DFT results

In experiments on InN (wurtzite, P63mc), the density is 6810 kg/m³, or 6.81 g/cm³ (300 K). Calculations on indium mononitride in P4_2/mnm with r2SCAN yield a density ρ of 6.540 g/cm3, an avg. NN distance rNN of 2.135 Å, an a-axis lattice constant of 6.069 Å, a unit-cell parameter c of 3.552 Å and a mean distance between the indium site and the 4 closest atoms of 2.166 Å.

Calculations on Ni2AgRu4 in Imm2 with r2SCAN yield a density ρ of 11.22 g/cm3, an avg. NN distance rNN of 2.563 Å, an a-axis lattice constant of 2.693 Å, a cell length b of 3.658 Å, a unit-cell parameter c of 18.92 Å and a mean distance between the ruthenium site and the 12 closest atoms of 2.648 Å.

With HSE06, we obtain for Cs2CeI6 (cesium cerium iodide) in P-3m1 a density ρ of 4.357 g/cm3, an avg. NN distance rNN of 3.246 Å, an a-axis lattice constant of 8.491 Å, a unit-cell parameter c of 7.125 Å and an average I-site bond length (first coordination sphere) of 2.993 Å.

Calculations on Mg3Y3RhAgAu in P-6 with r2SCAN yield a density ρ of 6.182 g/cm3, an avg. NN distance rNN of 2.849 Å, an a-axis lattice constant of 7.583 Å, a unit-cell parameter c of 4.032 Å and a mean distance between the gold site and the 6 closest atoms of 2.757 Å.